Within r2SCAN molecular dynamics, one impact of a neutral 25 eV F atom on pristine TiN(100) (at normal incidence, aim 0.1 Å from the highest Ti, passing 0.10 Å from Ti at depth 0.2 Å and 0.10 Å from N at depth 2.2 Å, slab at T = 0 K, depths relative to the highest host atom (positive below, negative above)) (remark: one trajectory, not a mean) is found to have a potential energy change ΔV at 0.5 fs along the trajectory of -2.93 eV, a potential energy change ΔV at 4.2 fs along the trajectory of -3.97 eV, a potential energy change ΔV at 7.9 fs along the trajectory of -4.81 eV, a potential energy change ΔV at 12.5 fs along the trajectory of 16.55 eV, a potential energy change ΔV at 13.3 fs along the trajectory of 19.25 eV and a potential energy change ΔV at 21.5 fs along the trajectory of 1.28 eV.

Within r2SCAN molecular dynamics, one impact of a neutral 50 eV Ar atom on Si(100)-2×1 fully covered by F-Si-Si-F dimers (0° incidence (along the normal), aimed 0.1 Å from the top Si atom, passing an F 1.5 Å above the top at 0.59 Å and an Si at the top at 0.10 Å, slab temperature 0 K, depths from the uppermost host atom, positive into the slab) (remark: one trajectory, not a mean) is found to have a potential energy change ΔV at 0.8 fs along the trajectory of -0.01 eV, a potential energy change ΔV at 5 fs along the trajectory of 0.13 eV, a potential energy change ΔV at 9.2 fs along the trajectory of 1.86 eV, a potential energy change ΔV at 13.6 fs along the trajectory of 11.10 eV, a potential energy change ΔV at 16.7 fs along the trajectory of 15.78 eV and a potential energy change ΔV at 19.1 fs along the trajectory of 12.52 eV.

Within r2SCAN molecular dynamics, one impact of a neutral 50 eV Ar atom on monoclinic HfO<sub>2</sub>(-111) after fluorination to a coverage of 18.3 F/nm² (θ = 75°, impact parameters 0.66 Å to F at 1.8 Å above the top and 1.29 Å to F at 1.0 Å above the top, T = 0 K, depth z positive into the slab from the highest host atom, z < 0 above it) (remark: one trajectory, not a mean) is found to have a potential energy change ΔV at 0.8 fs along the trajectory of -0.01 eV, a potential energy change ΔV at 5 fs along the trajectory of 0.03 eV, a potential energy change ΔV at 9.2 fs along the trajectory of 0.14 eV, a potential energy change ΔV at 13.4 fs along the trajectory of 0.25 eV, a potential energy change ΔV at 17.6 fs along the trajectory of 0.20 eV and a potential energy change ΔV at 21.8 fs along the trajectory of 0.10 eV.

The recoil ejection of AlF from the surface of clean Al(111) surface after addition of 7.3 F/nm² (recoil: 9.413 eV to whole AlF, direction: outward normal, Al-F bonds to surface: 3, depth of group's Al below highest atom: 1.58 Å, cell: 0.83 nm², temperature: 0 K, one trajectory) was studied in r2SCAN molecular dynamics, where its potential energy change ΔV at 8.52 fs along the trajectory equals 1.70 eV, its potential energy change ΔV at 19.58 fs along the trajectory equals 4.43 eV, its potential energy change ΔV at 32.18 fs along the trajectory equals 6.18 eV, its potential energy change ΔV at 53.89 fs along the trajectory equals 4.77 eV, its potential energy change ΔV at 78.13 fs along the trajectory equals 6.33 eV and its potential energy change ΔV at 104.22 fs along the trajectory equals 5.27 eV.

Within r2SCAN molecular dynamics, one impact of a neutral 25 eV Ar atom on Mo(110) covered by a half-monolayer O adlayer in threefold hollows, (2×1) periodicity (incident along the normal, on a line that passes 0.97 Å from Mo 0.1 Å below the top and 1.70 Å from Mo at the top, slab at 0 K, depths below the host's highest atom, negative above it) (remark: one trajectory, not a mean) is found to have a potential energy change ΔV at 1.2 fs along the trajectory of -0.04 eV, a potential energy change ΔV at 7.1 fs along the trajectory of -0.02 eV, a potential energy change ΔV at 13 fs along the trajectory of 0.24 eV, a potential energy change ΔV at 19 fs along the trajectory of 1.50 eV, a potential energy change ΔV at 25.4 fs along the trajectory of 8.24 eV and a potential energy change ΔV at 30.2 fs along the trajectory of 15.11 eV.

One impact of a neutral 15 eV Ar atom on bare Si0.5Ge0.5(100), with buckled dimers (p(2×2)) (incident along the normal, aimed at a point 0.1 Å from the highest Si atom, on a line that passes 0.10 Å from Si 0.9 Å below the top and 1.97 Å from Ge 3.1 Å below the top, slab at 0 K, depths below the host's highest atom, negative above it) was studied in r2SCAN molecular dynamics (remark: one trajectory, not a mean), where its potential energy change ΔV at 61.9 fs along the trajectory equals 9.51 eV, its potential energy change ΔV at 84.9 fs along the trajectory equals 6.34 eV, its potential energy change ΔV at 126.9 fs along the trajectory equals 9.57 eV, its potential energy change ΔV at 168.9 fs along the trajectory equals 9.87 eV, its potential energy change ΔV at 210.9 fs along the trajectory equals 8.97 eV and its potential energy change ΔV at 252.9 fs along the trajectory equals 8.10 eV.

One impact of a neutral 25 eV F atom on clean Ru(0001) surface (normal impact, in-plane distance from the aim point 0.77 Å for outermost-layer Ru and 1.30 Å for Ru at depth 2.0 Å, sample at 0 K, depths referenced to the topmost host atom, negative outward) was studied in r2SCAN molecular dynamics (remark: one trajectory, not a mean), where its potential energy change ΔV at 0.5 fs along the trajectory equals -2.14 eV, its potential energy change ΔV at 4.3 fs along the trajectory equals -3.48 eV, its potential energy change ΔV at 8 fs along the trajectory equals -3.39 eV, its potential energy change ΔV at 12.9 fs along the trajectory equals 13.91 eV, its potential energy change ΔV at 18.4 fs along the trajectory equals 0.23 eV and its potential energy change ΔV at 23.4 fs along the trajectory equals 2.14 eV.

Within r2SCAN molecular dynamics, one impact of a neutral 25 eV Ar atom on GaN(0001) with three Cl for every four top Ga atoms (θ = 0° from the surface normal, impact parameter b = 1.42 Å (Cl, height 1.8 Å) and 0.16 Å (Ga, depth 0.1 Å), T<sub>slab</sub> = 0 K, depth = 0 at the topmost host atom, negative above) (remark: one trajectory, not a mean) is found to have a potential energy change ΔV at 227.9 fs along the trajectory of 9.18 eV and a potential energy change ΔV at 438.4 fs along the trajectory of 7.19 eV.

The recoil ejection of AlF from the surface of reconstructed amorphous Al<sub>2</sub>O<sub>3</sub> with F (recoil: 18.28 eV to whole AlF, direction: outward normal, Al-O bonds to surface: 3, depth of group's Al below highest atom: 1.40 Å, cell: 1.11 nm², temperature: 0 K, one trajectory) was studied in r2SCAN molecular dynamics (remark: a learned potential made the glass), where its potential energy change ΔV at 62.06 fs along the trajectory equals 12.12 eV and its potential energy change ΔV at 76.72 fs along the trajectory equals 12.61 eV.

Within r2SCAN molecular dynamics, one impact of a neutral 50 eV Ar atom on amorphous SiO<sub>2</sub> with 1.4 free OH groups per nm² (incident along the normal, aimed at a point 0.1 Å from the highest Si atom, on a line that passes 1.28 Å from O at the top and 1.96 Å from H 0.1 Å above the top, slab at 0 K, depths below the host's highest atom, negative above it) (remark: one trajectory, not a mean; a learned potential made the glass) is found to have a potential energy change ΔV at 0.8 fs along the trajectory of -0.02 eV, a potential energy change ΔV at 5 fs along the trajectory of 0.13 eV, a potential energy change ΔV at 9.2 fs along the trajectory of 1.43 eV, a potential energy change ΔV at 13.6 fs along the trajectory of 6.82 eV, a potential energy change ΔV at 18.4 fs along the trajectory of 17.40 eV and a potential energy change ΔV at 20.9 fs along the trajectory of 24.08 eV.

Within r2SCAN molecular dynamics, the recoil ejection of Mg from the surface of Cl-modified MgO(100) (O → 2 Cl, 2.8 per nm²), initially bare (0 K, 1.41 nm² cell, one trajectory: Mg kicked outward along the normal with 11.14 eV, 1 Mg-O and 3 Mg-Cl bonds to the surface, 0.40 Å below the topmost atom) is found to have a potential energy change ΔV at 50.97 fs along the trajectory of 7.89 eV, a potential energy change ΔV at 64.21 fs along the trajectory of 8.47 eV, a potential energy change ΔV at 77.35 fs along the trajectory of 9.00 eV and a potential energy change ΔV at 95.06 fs along the trajectory of 9.27 eV.

Within r2SCAN molecular dynamics, one impact of a neutral 25 eV Br atom on a-Si<sub>3</sub>N<sub>4</sub> with F and NH after structural rearrangement (at normal incidence onto a 0 K slab, aimed 0.1 Å from the highest Si, flight line 0.69 Å from F (0.6 Å above the top) and 0.10 Å from Si (0.8 Å below the top), depth below the top host atom, heights above it negative) (remark: one trajectory, not a mean; a learned potential made the glass) is found to have a potential energy change ΔV at 46.8 fs along the trajectory of 5.83 eV, a potential energy change ΔV at 62.8 fs along the trajectory of 10.56 eV, a potential energy change ΔV at 103.3 fs along the trajectory of 18.16 eV, a potential energy change ΔV at 144.4 fs along the trajectory of 13.95 eV, a potential energy change ΔV at 185.3 fs along the trajectory of 13.39 eV and a potential energy change ΔV at 225.3 fs along the trajectory of 13.20 eV.

The recoil ejection of CuI from the surface of initially bare Cu(111), then modified (added I: 6.1 per nm²) (kick along the outward normal to the group CuI as a whole with ligands that it shared with its neighbours, which has 9 Cu-Cu and 2 I-Cu bonds to the surface and whose Cu lies 2.22 Å below the highest atom, 0.66 nm² cell at 0 K, one trajectory after a recoil of 5.973 eV) was studied in r2SCAN molecular dynamics, where its potential energy change ΔV at 23.03 fs along the trajectory equals 0.58 eV, its potential energy change ΔV at 46.46 fs along the trajectory equals 1.24 eV, its potential energy change ΔV at 66.68 fs along the trajectory equals 1.74 eV, its potential energy change ΔV at 92.21 fs along the trajectory equals 2.40 eV, its potential energy change ΔV at 125.94 fs along the trajectory equals 3.10 eV and its potential energy change ΔV at 153.1 fs along the trajectory equals 3.42 eV.

Within r2SCAN molecular dynamics, one impact of a neutral 25 eV F atom on self-supported h-BN sheet one atomic layer thick (normal incidence, on a line 0.71 Å from B and 0.73 Å from N, both at the top, slab at 0 K, depth measured down from the highest host atom, negative above it) (remark: one trajectory, not a mean) is found to have a potential energy change ΔV at 0.6 fs along the trajectory of -0.47 eV, a potential energy change ΔV at 4.5 fs along the trajectory of -0.75 eV, a potential energy change ΔV at 8.4 fs along the trajectory of -0.65 eV, a potential energy change ΔV at 12.4 fs along the trajectory of 5.15 eV, a potential energy change ΔV at 15.1 fs along the trajectory of 11.99 eV and a potential energy change ΔV at 20.8 fs along the trajectory of 8.19 eV.

The recoil ejection of N from the surface of initially bare cubic TaN(100), then modified (added O: 5.2 per nm²) (N sitting 0.81 Å below the top atom, 3-fold coordinated to substrate Ta, one run after a 10.39 eV kick straight out along the normal, lateral cell area 0.77 nm², 0 K) was studied in r2SCAN molecular dynamics, where its potential energy change ΔV at 57.82 fs along the trajectory equals 8.30 eV and its potential energy change ΔV at 73.14 fs along the trajectory equals 8.42 eV.

One impact of a neutral 35 eV Ar atom on clean W(110) surface (launched straight down at a 0 K slab, toward a spot 0.1 Å from the middle of the widest space between top atoms, on a line 1.57 Å from one top W and 1.73 Å from a second, depths counted down from the highest host atom, negative values lying above it) was studied in r2SCAN molecular dynamics (remark: one trajectory, not a mean), where its potential energy change ΔV at 37.9 fs along the trajectory equals 21.58 eV, its potential energy change ΔV at 78.5 fs along the trajectory equals 16.90 eV, its potential energy change ΔV at 104.1 fs along the trajectory equals 16.97 eV, its potential energy change ΔV at 127.6 fs along the trajectory equals 19.66 eV, its potential energy change ΔV at 151 fs along the trajectory equals 21.83 eV and its potential energy change ΔV at 193.1 fs along the trajectory equals 15.37 eV.

Within r2SCAN molecular dynamics, the recoil ejection of F from the surface of initially clean asymmetric-dimer Ge(100)-p(2×2) with F added to a coverage of 9.4 × 10¹⁴ atoms/cm² (single trajectory, topmost F bonded to 1 surface Ge atom and given 5.41 eV of kinetic energy along the outward normal, 1.28 nm² supercell, T = 0 K) is found to have a potential energy change ΔV at 7.73 fs along the trajectory of 1.68 eV, a potential energy change ΔV at 17.74 fs along the trajectory of 3.31 eV, a potential energy change ΔV at 31.65 fs along the trajectory of 4.14 eV, a potential energy change ΔV at 46.77 fs along the trajectory of 4.51 eV and a potential energy change ΔV at 69.65 fs along the trajectory of 4.76 eV.

The recoil ejection of O from the surface of fluorinated C-type In<sub>2</sub>O<sub>3</sub>(111) with 3.4 bridging F per nm² (O sitting 1.83 Å below the top atom, 4-fold coordinated to substrate In, one run after a 8.18 eV kick straight out along the normal, lateral cell area 1.78 nm², 0 K) was studied in r2SCAN molecular dynamics, where its potential energy change ΔV at 62.97 fs along the trajectory equals 6.37 eV and its potential energy change ΔV at 79.06 fs along the trajectory equals 6.54 eV.

Within r2SCAN molecular dynamics, the recoil ejection of Ga from the surface of bare amorphous InGaZnO<sub>4</sub> (Ga sitting 1.28 Å below the top atom, 4-fold coordinated to substrate O, one run after a 14.85 eV kick straight out along the normal, lateral cell area 1.16 nm², 0 K) (remark: a learned potential made the glass) is found to have a potential energy change ΔV at 77.22 fs along the trajectory of 9.21 eV, a potential energy change ΔV at 94.13 fs along the trajectory of 10.44 eV, a potential energy change ΔV at 109.13 fs along the trajectory of 11.30 eV and a potential energy change ΔV at 130.13 fs along the trajectory of 11.31 eV.

One impact of a neutral 50 eV Ar atom on substrate-free graphene (launched straight down at a 0 K slab, toward a spot 0.1 Å from the middle of the widest space between top atoms, on a line 1.32 Å from one top C and 1.36 Å from a second, depths counted down from the highest host atom, negative values lying above it) was studied in r2SCAN molecular dynamics (remark: one trajectory, not a mean), where its potential energy change ΔV at 219.6 fs along the trajectory equals 19.64 eV.

Within r2SCAN molecular dynamics, the recoil ejection of Zr from the surface of originally bare monoclinic ZrO<sub>2</sub>(-111) on which O has been replaced by 2 F at 3.0 per nm² (0 K, 1.33 nm² cell, one trajectory: Zr kicked outward along the normal with 20.15 eV, 4 Zr-O and 3 Zr-F bonds to the surface, 1.76 Å below the topmost atom) is found to have a potential energy change ΔV at 118.5 fs along the trajectory of 11.22 eV, a potential energy change ΔV at 158.9 fs along the trajectory of 13.36 eV and a potential energy change ΔV at 193.16 fs along the trajectory of 12.71 eV.